Simulation summary

crystal  space group  case  theory  remark  result
model 2 of an amorphous SiO₂ film on amorphous InGaZnO₄  -  O atom (bonded to 1 Si at 1.58 Å and 1 In at 2.05 Å with an angle of 130°; 2.7 Å from the defect's centre; 1.7 Å into the amorphous SiO2 from the interface) at an O vacancy with added 2 F (charge 0; at the interface) in a stack  r2SCAN ΔSCF on HSE06 geometries  atoms' shifts narrowly missed their lab check; one small model of the interface; includes this model's interface dipole  O 1s core-level shift with respect to the mean binding energy in the interior of a-InGaZnO₄ without the defect -0.52 eV
alpha-Al₂O₃  #167  La–O complex (La_Al–Oᵢ), charge -2, atom: O with 4 Al at 1.86 to 1.90 Å and 4 O at 2.19 to 2.40 Å, part of the defect  PBEsol ΔSCF on r2SCAN geometries  such values missed their lab check  O 1s binding energy shift with respect to the pristine bulk -2.02 eV
SiO2 on the polar faces of 4H-SiC  -  O atom (bonded to 2 Si at 1.60 to 1.61 Å with an angle of 150°; 3.1 Å from the defect's centre; 3.6 Å into the amorphous SiO2 from the interface at the Si face (0001) of 4H-SiC) at an O vacancy with added 2 H (charge 0; 1.0 Å into the amorphous SiO2 from the interface at the Si face (0001) of 4H-SiC) in a stack  PBEsol ΔSCF on HSE06 geometries  atoms' shifts narrowly missed their lab check; one small model of the interface  O 1s binding energy shift with respect to the same atom without the defect -0.15 eV; O 1s ΔBE, initial-state part (with defect minus without, same atom) -0.15 eV; screening part of the defect-induced O 1s core-level shift (same atom, with vs. without the defect) 0.00 eV
p(2×1)-O/Mo(110) (0.5 ML, threefold hollow)  -  O atom (in C11H19O2; bonded to C, and to 2 Mo of the surface; one of 2 alike) of reacted 2,2,6,6-tetramethyl-3,5-heptanedione (enol) (split into C11H19O2 (on Mo) and H (on O)), adsorption density 0.55 nm⁻²  PBEsol ΔSCF on r2SCAN+rVV10 geometries  not checked against measurements; other products may be lower  core-level O 1s binding-energy shift (relative to O bonded to C in gaseous Hthd, after adding the adsorbate-free surface's work function) 0.37 eV
amorphous InZnO_x (In/Zn = 1/1)  -  O atom (neighbours Zn at 1.89 Å (which has 3 O), Zn at 1.99 Å (4 O), Zn at 2.10 Å (6 O), In at 2.19 Å (6 O); 2.65 Å from the defect) at an O vacancy (charge 0; the missing O was bonded to 1 In and 3 Zn; nearest metals In at 1.9 Å, Zn at 2.0 Å, Zn at 2.3 Å, Zn at 2.4 Å and In at 2.9 Å)  LAK ΔSCF on r2SCAN geometries  not checked against measurements; a learned potential made the glass; it may ionize in a larger cell  O 1s core-level binding energy shift relative to the O average in the defect-free film 0.05 eV
amorphous HfO2 on amorphous InGaZnO4  -  O atom (bonded to 3 Hf at 2.00 to 2.21 Å; 1.8 Å from the defect's centre; 1.8 Å into the amorphous HfO2 from the interface) at an O vacancy (charge +2; 1.8 Å into the amorphous HfO2 from the interface) in a stack  PBEsol ΔSCF on HSE06 geometries  atoms' shifts narrowly missed their lab check; one small model of the interface  O 1s core-level shift with respect to the mean binding energy in the interior of a-HfO₂ without the defect 0.89 eV; O 1s ΔBE (initial-state part, ref. mean BE inside a-HfO₂ without the defect) 0.91 eV; final-state term in ΔE_B(O 1s), taking the interior mean of the defect-free amorphous HfO₂ as zero -0.02 eV
a-La₂O₃/a-HfO₂ stack  -  O atom (bonded to 4 La at 2.25 to 3.14 Å; 6.3 Å from the defect's centre; 4.9 Å into the amorphous La2O3 from the other interface) at an O vacancy (charge +1; spin moment 1 μB; 3.5 Å into the amorphous La2O3 from the interface) in a stack  PBEsol ΔSCF on HSE06 geometries  atoms' shifts narrowly missed their lab check; one small model of the interface; the mean of any spin-split line  O 1s core-level shift with respect to the mean binding energy in the interior of a-La₂O₃ without the defect -0.11 eV
cubic Y₂O₃  -  Zr replacing Y (ZrY), charge -1, on the Y site with 6 O at 2.25 to 2.33 Å, atom: O with 3 Y at 2.19 to 2.28 Å and 1 Zr at 2.74 Å, 2.7 Å from the defect  r2SCAN ΔSCF  such values missed their lab check  O 1s binding energy shift with respect to the pristine bulk -0.77 eV; initial-state contribution to the O 1s core-level shift relative to the perfect crystal -0.59 eV; core-hole screening component of the oxygen 1s XPS chemical shift vs. the defect-free crystal -0.18 eV
SiO₂/Si(110) interface  -  O atom (bonded to 2 Si at 1.61 to 1.65 Å with an angle of 153°; 3.2 Å from the defect's centre; 0.4 Å into the amorphous SiO2 from the interface) at interstitial O (charge 0; 0.3 Å into the Si from the interface) in a stack  PBEsol ΔSCF on HSE06 geometries  atoms' shifts narrowly missed their lab check; one small model of the interface  O 1s core-level shift with respect to the mean binding energy in the interior of a-SiO₂ without the defect -0.88 eV; O 1s ΔBE (initial-state part, ref. mean BE inside a-SiO₂ without the defect) 0.11 eV; final-state term in ΔE_B(O 1s), taking the interior mean of the defect-free amorphous SiO₂ as zero -0.99 eV
a-Al₂O₃/a-SiO₂ stack  -  added O atom (bonded to 1 Si at 1.61 Å and 1 Al at 1.75 Å with an angle of 133°; 0.4 Å into the amorphous SiO2 from the interface) at interstitial O (charge 0; 0.4 Å into the amorphous SiO2 from the interface) in a stack  PBEsol ΔSCF on HSE06 geometries  atoms' shifts narrowly missed their lab check; one small model of the interface; includes a wider rearrangement of the stack; atoms move off their sites; a lower structure may be missing; includes this model's interface dipole  O 1s core-level shift with respect to the mean binding energy in the interior of a-Al₂O₃ without the defect -0.25 eV; O 1s ΔBE (initial-state part, ref. mean BE inside a-Al₂O₃ without the defect) -0.41 eV; final-state term in ΔE_B(O 1s), taking the interior mean of the defect-free amorphous Al₂O₃ as zero 0.16 eV
amorphous InGaO_x (In/Ga = 1/1)  -  O atom (of a hydroxyl; neighbours In at 2.18 Å (which has 5 O), In at 2.18 Å (6 O), In at 2.39 Å (6 O); H at 0.976 Å; 0.98 Å from the defect) at interstitial H (charge +1; as a hydroxyl; nearest metals In at 2.5 Å, In at 2.6 Å, In at 2.7 Å, Ga at 2.8 Å and Ga at 2.8 Å)  LAK ΔSCF on r2SCAN geometries  a learned potential made the glass; includes a lasting rearrangement of the glass; without the cell's charged background, about 0.2 eV higher per unit of positive charge  O 1s core-level binding energy shift relative to the O average in the defect-free film 1.81 eV
orthorhombic Hf0.5Zr0.5O2(100) on amorphous SiO2  -  O atom (bonded to 1 Si at 1.63 Å, 1 Zr at 2.05 Å and 1 Hf at 2.77 Å; 4.1 Å from the defect's centre; at the interface) at an O vacancy with added 2 H (charge 0; 0.3 Å into the amorphous SiO2 from the interface) in a stack  HSE06 ΔSCF  atoms' shifts narrowly missed their lab check; one small model of the interface; the alloy is an ordered stand-in; atoms move off their sites  O 1s binding energy shift with respect to the same atom without the defect -0.06 eV
4H-SiC  -  Sc–O complex (Sc_Si–Oᵢ), 4H polytype, charge -3, on the Si site with 4 C at 1.88 to 1.89 Å, atom: O with 3 Si at 1.76 to 1.78 Å, 1 Sc at 1.98 Å and 2 C at 2.29 Å, part of the defect  PBEsol ΔSCF on r2SCAN geometries  such values missed their lab check  O 1s binding energy minus that of oxygen substituting for carbon in charge state +2 -4.90 eV
monoclinic ZrO2  P21/c  Si on Zr's site next to Sr on Zr's site, charge -2, atom: O with 1 Si at 1.61 Å, 1 Zr at 2.22 Å and 1 Sr at 2.43 Å, 1.6 Å from the defect  HSE06 ΔSCF on r2SCAN geometries  such values missed their lab check  ΔE_B(O 1s) relative to the same site in the perfect lattice 0.11 eV; O 1s BE shift referenced to the mean over O sites in the pristine host -0.14 eV
amorphous In-Ga-Zn oxide (In:Ga:Zn = 2:3:1)  -  O atom (neighbours Ga at 1.81 Å (which has 4 O), Ga at 1.87 Å (4 O), Zn at 1.92 Å (4 O); 2.65 Å from the defect) at an O vacancy (charge 0; the missing O was bonded to 1 In, 2 Ga and 1 Zn; nearest metals In at 1.6 Å, Ga at 1.7 Å, Ga at 2.3 Å, Zn at 2.8 Å and Ga at 3.4 Å)  LAK ΔSCF on r2SCAN geometries  not checked against measurements; a learned potential made the glass  O 1s core-level binding energy shift relative to the O average in the defect-free film 0.63 eV
a-Al₂O₃/a-InGaZn₄O₇ stack  -  O atom (bonded to 1 H at 0.97 Å, 1 Ga at 1.88 Å, 1 Zn at 1.96 Å and 1 In at 2.30 Å; bonded to the added H; 4.2 Å into the amorphous InGaZn4O7 from the interface) at C on O's site with added H (charge +7; 2.8 Å into the amorphous InGaZn4O7 from the interface) in a stack  r2SCAN ΔSCF on HSE06 geometries  atoms' shifts narrowly missed their lab check; one small model of the interface; includes a wider rearrangement of the stack; an unsure alignment; atoms move off their sites  O 1s core-level shift with respect to the mean binding energy in the interior of a-InGaZn₄O₇ without the defect 2.99 eV
(101) face of alpha-cristobalite SiO₂ carrying 4.9 hydroxyls per square nanometre as single silanols  -  O atom (in C3H9O4Si; bonded to O and Si; accepting an H bond from O) of the adsorbed product of the step O-SiHMe(OEt)* + O3 → O-SiMe(OEt)(OOOH)* (earlier: SiHMe(OEt)2 binds at O-H and loses OEt as EtOH), adsorption density 0.61 nm⁻²  r2SCAN ΔSCF on r2SCAN+rVV10 geometries  not checked against measurements; the product may have lower forms; less sure, as electrons probably drifted into a level that the hole pulls down  BE(O 1s) − BE(O 1s, O bonded to O in O₃ gas) -2.97 eV; final-state contribution to the O 1s core-level shift relative to O bonded to O in gas-phase O₃ -1.79 eV
Pt(111) (clean surface)  -  O atom (in C5MoO5; bonded to C; O-C 1.16 Å; one of 3 alike) of reacted Mo(CO)6 (split into C5MoO5 (on Pt) and CO (on Pt)), adsorption density 0.94 nm⁻²  RPBE ΔSCF on r2SCAN+rVV10 geometries  not checked against measurements; other products may be lower  core-level shift (CLS) of O 1s, after addition of the surface's pre-adsorption work function, with respect to O bound to C in the free hexacarbonylmolybdenum(0) molecule -3.05 eV
amorphous 3:2:1 indium-gallium-zinc oxide  -  O atom (neighbours In at 2.10 Å (which has 5 O), In at 2.11 Å (6 O), In at 2.11 Å (5 O); 3.02 Å from the defect) at an O vacancy holding one H (charge -1; as H on metal; the missing O was bonded to 2 In and 1 Ga; nearest metals In at 1.9 Å, In at 2.1 Å, Ga at 2.4 Å, Ga at 3.3 Å and Ga at 3.4 Å)  LAK ΔSCF on r2SCAN geometries  not checked against measurements; a learned potential made the glass; it may ionize in a larger cell; metals trap two of the electrons, and in HSE06 such forms are almost never as stable as charge +1; without the cell's charged background, about 0.2 eV higher per unit of positive charge  O 1s core-level binding energy shift relative to the O average in the defect-free film -1.06 eV
amorphous GaZnO_x (Ga/Zn = 5/1)  -  O atom (of a hydroxyl; neighbours Ga at 1.90 Å (which has 3 O), Ga at 1.97 Å (5 O); H at 0.968 Å; 0.97 Å from the defect) at interstitial H (charge -1; as a hydroxyl; nearest metals Ga at 2.4 Å, Ga at 2.5 Å, Zn at 2.8 Å, Ga at 2.9 Å and Ga at 3.0 Å)  LAK ΔSCF on r2SCAN geometries  a learned potential made the glass; metals trap two of the electrons; includes a lasting rearrangement of the glass; without the cell's charged background, about 0.2 eV higher per unit of positive charge  O 1s core-level binding energy shift relative to the O average in the defect-free film 0.98 eV
amorphous GaZnO_x (Ga/Zn = 1/5)  -  O atom (neighbours Ga at 1.88 Å (which has 4 O), Zn at 1.97 Å (4 O), Zn at 2.01 Å (3 O), Zn at 2.03 Å (4 O); 3.19 Å from the defect) at an O vacancy (charge +2; the missing O was bonded to 2 Ga and 1 Zn; nearest metals Zn at 2.3 Å, Ga at 2.9 Å, Ga at 2.9 Å, Zn at 3.0 Å and Zn at 3.2 Å)  r2SCAN ΔSCF  not checked against measurements; a learned potential made the glass; includes a lasting rearrangement of the glass; without the cell's charged background, about 0.2 eV higher per unit of positive charge  O 1s core-level binding energy shift relative to the O average in the defect-free film 0.44 eV
amorphous GaZnO_x (Ga/Zn = 1/1)  -  O atom (neighbours Ga at 1.88 Å (which has 4 O), Zn at 1.97 Å (4 O), Ga at 2.00 Å (6 O)), quenched sample no. 7, free of defects  LAK ΔSCF on r2SCAN geometries  not checked against measurements; a learned potential made the glass  O 1s core-level binding energy shift relative to the O average in the defect-free film -0.08 eV
non-crystalline HfO₂ on top of a single WSe₂ monolayer  -  O atom (bonded to 3 Hf at 2.08 to 2.21 Å; 3.9 Å from the defect's centre; 2.8 Å into the amorphous HfO2 from the interface) at an O vacancy (charge 0; 1.5 Å into the amorphous HfO2 from the interface) in a stack  PBEsol ΔSCF on HSE06+D3(BJ) geometries  atoms' shifts narrowly missed their lab check; one small model of the interface  O 1s binding energy shift with respect to the same atom without the defect -0.09 eV; O 1s ΔBE, initial-state part (with defect minus without, same atom) -0.12 eV; screening part of the defect-induced O 1s core-level shift (same atom, with vs. without the defect) 0.03 eV
amorphous 1:4:1 indium-gallium-zinc oxide  -  O atom (neighbours Ga at 1.84 Å (which has 4 O), Ga at 1.87 Å (4 O), Zn at 2.00 Å (4 O), In at 2.34 Å (5 O)), quenched sample no. 5, free of defects  HSE06 ΔSCF on r2SCAN geometries  not checked against measurements; a learned potential made the glass  O 1s core-level binding energy shift relative to the O average in the defect-free film 0.98 eV